r2SCAN+rVV10 predicts that the etch step (*O)3SiF + PF5(g) → (*O)2SiF2 + *OPF4 (PF5 breaking the Si-O back bond) on amorphous SiO2 surface bearing 4.1 OH per square nanometer (at the Si that starts bonded to F at 1.58, O at 1.60, O at 1.61 and O at 1.63 Å, whose 1.60 Å bond breaks, 1.45 nm² cell) (remark: this method missed its lab check on barriers; one patch of a glass that a learned potential made; one site of one small amorphous model; the reference surface relaxed to a lower form; the surface is metastable, as it has a lower form) has an E_act (adsorbed reactants → TS) of 1.21 eV, a ΔE‡ measured from the separated reactants of 0.75 eV, a reverse barrier height of 0.74 eV and an effective barrier (largest energy rise from an earlier to a later state along the pathway) of 1.21 eV.